DFT results

h-boron nitride (space group No. 194), N-on-B antisite adjacent to the B vacancy, at the measured lattice, charge 0, spin 1/2, about Cs symmetry, nucleus: B with 3 N at 1.39 to 1.49 Å, 1.39 Å from the atom with the most spin
functional: PBEsol on HSE06 geometries
isotropic ¹¹B hyperfine coupling a: 11.0 MHz
axial ¹¹B hyperfine coupling b (A∥ = a + 2b): 5.44 MHz
quadrupole coupling eQVzz/h of ¹¹B: 3.12 MHz
net spin on the atom (in its Voronoi cell): 0.016 electrons